Computed values

At the HSE06 level, the Mg(Al)–Hf(Al) complex in wurtzite aluminum nitride (charge +1, spin 1/2, about Cs symmetry, nucleus: Mg with 4 N at 1.99 to 2.18 Å, part of the defect, 2.18 Å from the atom with the most spin) (remark: the isotropic part lacks core polarization) shows a ²⁵Mg Fermi contact term a_iso of 7.78 MHz and an anisotropic ²⁵Mg hyperfine coupling constant b (A∥ = a + 2b) of -2.21 MHz. At the DD-PBE0 on HSE06 geometries level, the Mg(Al)–Mg(Al) complex in alpha-aluminum oxide (space group R-3c) (charge -1, spin 1/2, about C1 symmetry, nucleus: Mg with 6 O at 1.95 to 2.06 Å, part of the defect, 2.02 Å from the atom with the most spin) (remark: the isotropic part lacks core polarization) shows a ²⁵Mg Fermi contact term a_iso of 1.89 MHz and an anisotropic ²⁵Mg hyperfine coupling constant b (A∥ = a + 2b) of -0.38 MHz. At the r²SCAN on HSE06 geometries level, the Mg(Ga)–Al(Ga) complex in β-gallium(III) oxide (space group C2/m) (charge +1, spin 1, on the Ga site with 6 O at a mean 2.00 Å and the Ga site with 6 O at a mean 2.00 Å, about C1 symmetry, nucleus: Mg with 6 O at 1.96 to 2.16 Å, part of the defect, 2.14 Å from the atom with the most spin) (remark: the isotropic part lacks core polarization) shows a ²⁵Mg Fermi contact term a_iso of 1.84 MHz and an anisotropic ²⁵Mg hyperfine coupling constant b (A∥ = a + 2b) of 0.09 MHz. According to r²SCAN on HSE06 geometries, the point defect Ag(Mg) in periclase (magnesium oxide) (charge +2, spin 1/2, about D4h symmetry, nucleus: Mg with 6 O at 2.05 to 2.17 Å, 3.03 Å from the atom with the most spin, mean of 8 alike) (remark: the isotropic part lacks core polarization) has a ²⁵Mg Fermi contact term a_iso of 0.72 MHz and an anisotropic ²⁵Mg hyperfine coupling constant b (A∥ = a + 2b) of -0.09 MHz. At the PBEsol on HSE06 geometries level, Be on Ga's site next to Mg on Ga's site in wurtzite GaN (space group P63mc) (charge -1, spin 1/2, about C1 symmetry, nucleus: Mg with 4 N at 2.01 to 2.21 Å, part of the defect, 2.21 Å from the atom with the most spin) (remark: the isotropic part lacks core polarization) shows a ²⁵Mg Fermi contact term a_iso of 2.29 MHz and an anisotropic ²⁵Mg hyperfine coupling constant b (A∥ = a + 2b) of -1.24 MHz.